Computed values

[HSE] diamond cubic Si (Fd-3m), C on Si's site next to Pt on Si's site, charge -1, spin 1/2, about Cs symmetry, nucleus: Si with 4 Si at 2.35 to 2.37 Å, 3.8 Å from the atom with the most spin, mean of 2 alike: spin-up minus spin-down electron count in the atom's Voronoi cell = 0.039 electrons, net s-electron spin within the atom's projector augmented-wave sphere = 0.004 electrons, N_p↑ − N_p↓ in the atom's PAW sphere = 0.010 electrons, d-projected spin magnetization within the atom's PAW sphere = 0.002 electrons